DFT results

crystal	case	theory	remark	result
amorphous SiO2 slab terminated with OH at an areal density of 4.1 nm⁻²	etch step (*O)3SiF + HF(g) + iPrOH(g) → (*O)2SiF2 + *OH + CH3(CH(CH3)(OH))(g) (HF breaking the Si-O back bond, with iPrOH as the proton's relay), 1.45 nm² slab cell, reaction at the Si with starting bonds of 1.58 Å to F and 1.60, 1.61 and 1.63 Å to O, of which the 1.61 Å one is cleaved	RPBE//r2SCAN+rVV10	not checked against measurements; one patch of a glass that a learned potential made; one site of one small amorphous model; the reference surface relaxed to a lower form; the surface is metastable, as it has a lower form	co-adsorption energy of the two reactant molecules (negative if bound) -0.40 eV
H-Ge(110) surface with each top Ge atom singly terminated	etch step (*Ge)(*GeH)GeF2 + HF(g) + H2O(g) → (*GeH)GeF3 + *GeH + H2O(g) (HF breaking the Ge-Ge back bond, with H2O as the proton's relay; once the site has reacted with 1 HF), lateral cell size: 1.36 nm²	r2SCAN+rVV10	not checked against measurements	co-adsorption energy of the two reactant molecules (negative if bound) -1.05 eV; net energy change from separated reactants to separated products at the best site located -0.56 eV
β-Si3N4(0001) with 6.0 NH2 and 6.0 NH per nm²	etch step (*N)2(*NH)SiF + HF(g) + MeOH(g) → (*N)2SiF2···*NH2 + CH3OH(g) (HF adding across the Si-N back bond (to *NH), with MeOH as the proton's relay), 1.50 nm² cell	rev-vdW-DF2//r2SCAN+rVV10	not checked against measurements	co-adsorption energy of the two reactant molecules (negative if bound) -1.43 eV; ΣE(isolated products) − ΣE(isolated reactants) 0.17 eV; ΔE_rxn from isolated reactants to adsorbed products (before desorption) -0.46 eV; energy required to desorb the volatile reaction product 0.63 eV
fluorinated anatase TiO2(101), with 5.2 terminal F and 5.2 bridging F per nm²	etch step *TiF2 + *O + HF(g) + H2O(g) → *TiF2-F + *O-H + H2O(g), where F is shared with Ti (HF splitting its H-F bond over TiF2 and O, with H2O as the proton's relay), in-plane supercell area: 1.16 nm2	rev-vdW-DF2//r2SCAN+rVV10	not checked against measurements	co-adsorption energy of both molecules before reaction (negative if bound) -0.75 eV; energy change of reaction, separated reactants to products after desorption 0.64 eV
amorphous Si2N2O surface bearing 1.7 NH2 groups, 3.4 OH groups and 3.4 NH groups per square nanometer	etch step (*N)(*O)2Si(NH2) + HF(g) + NH3(g) → (*N)(*O)2SiF + NH3(g) + NH3(g) (HF replacing NH2, with NH3 as the proton's relay), reacting Si: initial d(Si-O) = 1.63, 1.64 Å, d(Si-N) = 1.71, 1.72 Å, 1.71 Å bond broken, 1.18 nm² supercell	rev-vdW-DF2//r2SCAN+rVV10	not checked against measurements; a proton is already shared or passed in the adsorbed state; one patch of a glass that a learned potential made; one site of one small amorphous model; other bonds change too; the surface is metastable, as it has a lower form	co-adsorption energy of the two reactant molecules (negative if bound) -1.67 eV